First-principles data

Crystal; Symmetry; Case; Functional; Result
tetragonal GeSi3; P-4m2, No. 115; Li_Si center, at the 2g position of the ordered alloy, a site surrounded by 2 Si and 2 Ge atoms at 2.38 Å on average; DD-RSH-CAM; "distance from the Li atom to its nearest neighbour, Si (charge 0) 2.35 Å; displacement of the Li atom from the lattice site (charge 0) 0.47 Å; distance from the Li atom to its nearest neighbour, Si (charge -1) 2.33 Å; displacement of the Li atom from the lattice site (charge -1) 0.31 Å; distance from the Li atom to its nearest neighbour, Si (charge -2) 2.35 Å; displacement of the Li atom from the lattice site (charge -2) 0.07 Å"
zinc-blende GeSi; F-43m; Li on Ge's site; HSE06; "distance from the Li atom to its nearest neighbour, Si (charge +1) 2.40 Å; displacement of the Li atom from the lattice site (charge +1) 0.88 Å; distance from the Li atom to its nearest neighbour, Si (charge 0) 2.40 Å; displacement of the Li atom from the lattice site (charge 0) 0.34 Å; distance from the Li atom to its nearest neighbour, Ge (charge -1) 2.52 Å; displacement of the Li atom from the lattice site (charge -1) 2.24 Å"